Computed values

## dissociation of adsorbed Ni(CH2CHCH2)2 into adsorbed Ni(CH2CHCH2)(CH2CHCH) and H on Ni/Si-terminated NiSi(111) with 5.2 preadsorbed Cl atoms per nm², 1.16 nm² cell
harmonic transition-state theory on rev-vdW-DF2 results
remark: this method missed its lab check on clean surfaces' barriers; the layer rearranges into a higher form than its reference, and a lower one may exist; the barrier may be too high, as the path starts above the reactants' lowest state; the search may have missed a lower arrangement of the layer; may be too fast, as any rise to the separated fragments isn't counted
log₁₀ of the forward rate constant kf (s⁻¹) at 200 °C: 0.9
log₁₀ of the forward rate constant kf (s⁻¹) at 300 °C: 2.9
log₁₀ of the forward rate constant kf (s⁻¹) at 400 °C: 4.3

## reaction Cu(P(CH3)3)(acac)* + H* → Cu(P(CH3)3)* + Hacac* on Al-terminated θ-CuAl2(001) precovered with 16.4 H per nm², 1.83 nm² cell, Hacac: acetylacetone (enol), acac: acetylacetonate
harmonic transition-state theory on RPBE//rev-vdW-DF2 results
remark: the surface itself rearranges; a bond is so stretched that an adsorbate may be little more than its pieces; the layer rearranges into a higher form than its reference, and a lower one may exist; an adsorbed state may be short-lived; it may split as it lands; the barrier may be far too high, as the path may not begin at the reactant's lowest pose; may include a further rebuilding of the surface; only an estimate, as no saddle converged; may be too fast, as any rise to the separated fragments isn't counted
log10(kf/s⁻¹) at 200 °C, per site at unit coverages: -5.3
log10(kf/s⁻¹) at 300 °C, per site at unit coverages: -2.0
log10(kf/s⁻¹) at 400 °C, per site at unit coverages: 0.4

## the reaction AlF3* → AlF2* + F* on Al-terminated NiAl(100)
harmonic transition-state theory on optB88-vdW//rev-vdW-DF2 results
remark: the same calculation in rev-vdW-DF2 missed its lab check on barriers
log₁₀ of the forward rate constant kf (s⁻¹) at 200 °C: 8.4
log₁₀ of the forward rate constant kf (s⁻¹) at 300 °C: 9.3
log₁₀ of the forward rate constant kf (s⁻¹) at 400 °C: 9.8
log10(k_rev/s⁻¹) at 300 °C, per site at unit coverages: 9.5
log10 of the reactive sticking coefficient at 300 °C: 0.0

## reaction Mo(PhEt)2* → Mo(PhEt)* + PhEt* on Mo(110) precovered with 9.1 O per nm², 1.75 nm² cell, PhEt: ethylbenzene
harmonic transition-state theory on RPBE//rev-vdW-DF2 results
remark: includes a transfer of charge that depends on the cell, and is probably overstated; the path may rise further; only an estimate, as no saddle converged; may be too fast, as any rise to the separated fragments isn't counted
log₁₀ of the forward rate constant kf (s⁻¹) at 200 °C: -7.7
log₁₀ of the forward rate constant kf (s⁻¹) at 300 °C: -4.2
log₁₀ of the forward rate constant kf (s⁻¹) at 400 °C: -1.6

## the reaction Ru(cymene)(tmm)* → Ru(cyclo[C(CH(CH3)2)CHCHC(CH2)CHCH])(tmm)* + H* on Ru(0001) precovered with 7.5 CO per nm², 1.59 nm² cell, cymene: p-cymene, tmm: trimethylenemethane
harmonic transition-state theory on RPBE//rev-vdW-DF2 results
remark: may be too fast, as any rise to the separated fragments isn't counted; the reactant is unbound in this method, so this means little
log₁₀ of the forward rate constant kf (s⁻¹) at 200 °C: -9.8
log₁₀ of the forward rate constant kf (s⁻¹) at 300 °C: -6.1
log₁₀ of the forward rate constant kf (s⁻¹) at 400 °C: -3.4

## loss of one H atom from adsorbed CH2N to the Co/Si-terminated CoSi2(110) surface, leaving HCN* and H*
harmonic transition-state theory on rev-vdW-DF2 results
remark: this method missed its lab check on barriers
log₁₀ of the forward rate constant kf (s⁻¹) at 200 °C: 2.2
log₁₀ of the forward rate constant kf (s⁻¹) at 300 °C: 4.1
log₁₀ of the forward rate constant kf (s⁻¹) at 400 °C: 5.4
log10(k_rev/s⁻¹) at 300 °C, per site at unit coverages: 7.3

## Ir(CH2CHCH2)3(ads) → Ir(CH2CHCH2)2(CH2CHCH)(ads) + H(ads) on Ir(211) at a H precoverage of 5.5 nm⁻², 1.82 nm² cell
harmonic transition-state theory on RPBE//rev-vdW-DF2 results
remark: the barrier may be too high, as the path starts above the reactants' lowest state; may be too fast, as any rise to the separated fragments isn't counted
log₁₀ of the forward rate constant kf (s⁻¹) at 200 °C: 8.5
log₁₀ of the forward rate constant kf (s⁻¹) at 300 °C: 9.4
log₁₀ of the forward rate constant kf (s⁻¹) at 400 °C: 10.0

## the reaction Zr(CH3O)(MeCp)2(CH3)* → Zr(CH3O)(MeCp)2(CH2)* + H* on Si-terminated ZrSi2(021) (axes c < a < b)
harmonic transition-state theory on rev-vdW-DF2 results
remark: this method missed its lab check on barriers
log₁₀ of the forward rate constant kf (s⁻¹) at 200 °C: 6.5
log₁₀ of the forward rate constant kf (s⁻¹) at 300 °C: 7.6
log₁₀ of the forward rate constant kf (s⁻¹) at 400 °C: 8.5
log10(k_rev/s⁻¹) at 300 °C, per site at unit coverages: -0.4
log10 of the reactive sticking coefficient at 300 °C: -0.3

## loss of one Cl atom from adsorbed RhCl(CO)2 to the Rh(211) surface, leaving Rh(CO)2* and Cl*, at a boron precoverage of 10.3 atoms per nm², 1.07 nm² cell
harmonic transition-state theory on rev-vdW-DF2 results
remark: this method missed its lab check on clean surfaces' barriers; it may split as it lands; may be too fast, as any rise to the separated fragments isn't counted
log₁₀ of the forward rate constant kf (s⁻¹) at 200 °C: 9.2
log₁₀ of the forward rate constant kf (s⁻¹) at 300 °C: 9.8
log₁₀ of the forward rate constant kf (s⁻¹) at 400 °C: 10.2

## dissociation of adsorbed H2 into 2 adsorbed H on Al-terminated Al3Ta(110) precovered with I at 2.9 atoms/nm², 1.4 nm² cell
harmonic transition-state theory on RPBE//rev-vdW-DF2 results
remark: the saddle is mainly another motion than the bond's breaking
log₁₀ of the forward rate constant kf (s⁻¹) at 200 °C: 1.9
log₁₀ of the forward rate constant kf (s⁻¹) at 300 °C: 3.4
log₁₀ of the forward rate constant kf (s⁻¹) at 400 °C: 4.5
log10(k_rev/s⁻¹) at 300 °C, per site at unit coverages: 1.1
log10 γ (reaction probability per gas-phase collision with the surface, no blocking by the layer, 300 °C): -9.1

## cyclo[CH(SiI)CHCHCHCH]* → cyclo[CH(Si)CHCHCHCH]* + I* on the Si-terminated C49-TiSi2(021) surface (a < c < b setting)
harmonic transition-state theory on optB88-vdW//rev-vdW-DF2 results
remark: the same calculation in rev-vdW-DF2 missed its lab check on barriers; the barrier may be too low, as DFT didn't follow the whole path
log₁₀ of the forward rate constant kf (s⁻¹) at 200 °C: 8.1
log₁₀ of the forward rate constant kf (s⁻¹) at 300 °C: 8.9
log₁₀ of the forward rate constant kf (s⁻¹) at 400 °C: 9.5
log10(k_rev/s⁻¹) at 300 °C, per site at unit coverages: 3.6

## TiCl2* + H* → TiCl* + HCl* on Ti5Si3(0001) (Si/Ti termination)
harmonic transition-state theory on rev-vdW-DF2 results
remark: this method missed its lab check on barriers; the program warned about an electronic state; the path's real top is probably higher; probably too high; only an estimate, as no saddle converged
log10(kf/s⁻¹) at 200 °C, per site at unit coverages: -23.9
log10(kf/s⁻¹) at 300 °C, per site at unit coverages: -17.0
log10(kf/s⁻¹) at 400 °C, per site at unit coverages: -12.1
log10(k_rev/s⁻¹) at 300 °C, per site at unit coverages: 9.7